First-principles data

With BEEF-vdW, we obtain for TiPd4 (I4/m) a density of states within about 0.4 eV of the Fermi level of 0.873 states/eV per atom.

With r2SCAN, we obtain for La2Sb (P4/nmm) a density of states within about 0.4 eV of the Fermi level of 1.041 states/eV per atom.